First-principles data

Q: What does PET-OMat-S (machine-learned potential) give for Hf1 Se4 Sr2 [Pbam, #55]?
A: The shear modulus (Hill average) is 22.14 GPa, the Young's modulus (Hill average) is 56.70 GPa, the Poisson's ratio (Hill average) is 0.280, the longitudinal speed of sound in a polycrystal is 3.626 km/s, the transverse speed of sound in a polycrystal is 2.003 km/s and the elastic Debye temperature is 216.8 K.

Task: estimate the PET-OMat-S+D3(BJ) (machine-learned potential) result for ordered Sc0.4In0.4Al0.2N [R-3m, #166].
Answer: shear modulus (Hill average) 116.2 GPa, Young's modulus (Hill average) 291.7 GPa, elastic constant C11 376.1 GPa, elastic constant C12 132.1 GPa, elastic constant C13 93.53 GPa and elastic constant C33 395.3 GPa

Q: What does MACE-MPA-0 (machine-learned potential) give for Ba2 Ga4 In1 Mg1 Zn2 [C222, #21]?
A: The shear modulus (Hill average) is 25.55 GPa, the Young's modulus (Hill average) is 63.22 GPa, the highest zone-centre vibration of the computed cell is 220.6 cm⁻¹, the energy of mixing from BaMgZnGa2 and BaInZnGa2 in the I-4m2 structure is -5.401 meV/atom, the Poisson's ratio (Hill average) is 0.237 and the longitudinal speed of sound in a polycrystal is 3.640 km/s.

Q: What does PET-OMat-S (machine-learned potential) give for Mg4Co3PtSb4 [P-43m]?
A: The shear modulus (Hill average) is 38.84 GPa, the Young's modulus (Hill average) is 101.4 GPa, the highest zone-centre vibration of the computed cell is 282.5 cm⁻¹, the energy of mixing from MgCoSb and MgPtSb in the F-43m structure is -2.382 meV/atom, the Poisson's ratio (Hill average) is 0.305 and the longitudinal speed of sound in a polycrystal is 4.499 km/s.

Q: What does SevenNet-l3i5 (machine-learned potential) give for As1 Bi1 K4 Na2 [P-6m2, #187]?
A: The shear modulus (Hill average) is 6.48 GPa, the Young's modulus (Hill average) is 16.72 GPa, the elastic constant C11 is 24.39 GPa, the elastic constant C12 is 13.33 GPa, the elastic constant C13 is 6.88 GPa and the elastic constant C33 is 19.14 GPa.

Q: What does PET-OMAD-S (machine-learned potential) give for ordered Li3Sb0.5As0.5 [P4/mmm, #123] (1:1 superlattice)?
A: The shear modulus (Hill average) is 25.04 GPa, the Young's modulus (Hill average) is 60.65 GPa, the Poisson's ratio (Hill average) is 0.211, the longitudinal speed of sound in a polycrystal is 4.639 km/s, the transverse speed of sound in a polycrystal is 2.808 km/s and the elastic Debye temperature is 370.0 K.

Task: estimate the PET-OMat-S (machine-learned potential) result for Sn2Ge7Si3 [P3m1].
Answer: shear modulus (Hill average) 36.73 GPa, Young's modulus (Hill average) 90.28 GPa, elastic constant C11 105.3 GPa, elastic constant C12 33.92 GPa, elastic constant C13 23.69 GPa and elastic constant C33 126.7 GPa

Q: What does PET-OMat-S (machine-learned potential) give for Zr2ZnN [R-3m]?
A: The shear modulus (Hill average) is 71.36 GPa, the Young's modulus (Hill average) is 178.0 GPa, the elastic constant C11 is 249.3 GPa, the elastic constant C12 is 70.11 GPa, the elastic constant C13 is 67.37 GPa and the elastic constant C33 is 166.3 GPa.